DFT results

crystal, space group, system, functional, calculated band gap [eV]
TiNbCl6, Fm-3m, at 4 GPa, LAK, 0.00